Simulation summary

We ran r2SCAN meta-GGA on the sodium strontium ruthenium oxide Na₂SrRu₁₂O₂₄ (No. 87) and found that its net magnetic moment is 0.1 μB/atom.
When Rb2PtC2 (P-3m1) is calculated with DFT (PBE), the net magnetic moment is 0.0 μB/atom.
We ran r2SCAN+U+rVV10 on F₈MnSb (No. 4) (remark: the magnetic order is undecided) and found that its net magnetic moment is 0.4 μB/atom.
When the calcium copper phosphide CaCu₄P₂ (No. 136) is calculated with HSEsol, the net magnetic moment is 0.0 μB/atom.
We ran r2SCAN meta-GGA on BaGa2Ge2 (I4/mmm) and found that its net magnetic moment is 0.0 μB/atom.
When the vanadium tungsten boride VWB (No. 62) is calculated with r2SCAN meta-GGA, the net magnetic moment is 0.0 μB/atom.
We ran DFT (PBE) on Br₃I₂Re₃S₂ (No. 12) and found that its net magnetic moment is 0.0 μB/atom.
When the lithium tin bromide Li₂SnBr₆ (No. 148) is calculated with vdW-DF3-opt2, the net magnetic moment is 0.0 μB/atom.
We ran r2SCAN meta-GGA on the Ba-Pd-Ag-In compound BaPd₂Ag₂In (No. 65) and found that its net magnetic moment is 0.0 μB/atom.
We ran r2SCAN meta-GGA on the Ti-Mo-Sn compound TiMoSn (No. 194) and found that its net magnetic moment is 0.6 μB/atom.
When the barium strontium protactinium oxide Ba₃SrPa₂O₉ (No. 164) is calculated with r2SCAN meta-GGA, the net magnetic moment is 0.0 μB/atom.
When the lead lutetium tantalum oxide Pb₂LuTaO₆ (No. 15) is calculated with r2SCAN meta-GGA, the net magnetic moment is 0.0 μB/atom.